Computed values

1. ordered Hf$_{0.6}$Zr$_{0.4}$S$_{0.2}$Se$_{1.8}$ (Cm, No. 8), isolated sheet, 1 monolayer: HSE06+D3 calculated band gap 1.30 eV
2. KZnB3O6 (P-1), neutral Zn interstitial, 44-atom cell: DFT-HSE06 largest shift of a host atom 0.537 Å
3. MoPt (P4/mmm, No. 123), (101) surface plane, film thickness 6.8 Å: DFT-PBEsol work function 5.24 eV
4. Sc$_2$Zn$_2$Sn (P4/mbm, No. 127): DFT-r2SCAN density of states within about 0.4 eV of the Fermi level 0.455 states/eV per atom
5. NbPtCu, slab model of the (11-20) surface, approximately 9 Å thick, with Ni on the outermost Cu sites: DFT-PBEsol mean distance to the nearest neighbour 2.555 Å, height between the outermost atoms 6.523 Å, distance from a replaced site to the nearest atom of the rest of the film 2.538 Å
6. CaSc$_2$MoO$_6$ (R3, No. 146), chlorine at the oxygen position (4-fold site), 1 out of 24: DFT-PBEsol net spin moment of the cell 9 μB, largest spin moment on one atom 1.482 μB
7. Zn$_2$OSe (I-42d, No. 122), (110) surface plane, film thickness 3.6 Å: DFT-PBEsol calculated smallest direct gap 2.547 eV
8. SrAuAs (P6$_3$/mmc, No. 194), (11-20) surface plane, film thickness 4.5 Å: DFT-PBEsol calculated smallest direct gap 0.805 eV
9. AgIn2PSe2 (I-4m2): DFT-PBEsol lowest optical phonon at the zone centre (negative if imaginary) 30.97 cm⁻¹
10. Sc$_4$ZnC$_2$Bi (P-6m2, No. 187), (11-20) surface plane, film thickness 5.0 Å: r2SCAN+rVV10 (remark: doubtful: it includes the strain energy of another functional's geometry) surface energy 1.62 J/m2
11. FeIr$_2$Ni$_8$ (C2/m, No. 12): DFT-r2SCAN (remark: doubtful) volume 11.5 Å³/atom
12. Nb$_2$Mo$_2$O$_{11}$ (R-3m, No. 166), isolated sheet, 1 monolayer: mTASK electron affinity 5.74 eV
13. Ti2ZnO (Cmcm), (001) surface, 8.2 Å film: MACE-MPA-0 (machine-learned potential) surface energy 1.28 J/m2
14. Pb4SnS3Se2 (Imm2): SevenNet-l3i5 (machine-learned potential) volume 27.8 Å³/atom
15. NbNiB$_2$ (Pnma, No. 62): DFT-r2SCAN formation energy -0.67 eV/atom
16. ordered Ta$_{0.5}$Nb$_{2.5}$W (I4/mmm, No. 139): HISS calculated band gap 0.00 eV